{"compound": "VWS₂Se₂", "space_group": "P3̄m1", "method": "HSE03", "maximum atom-resolved spin moment [μ_B]": 1.198}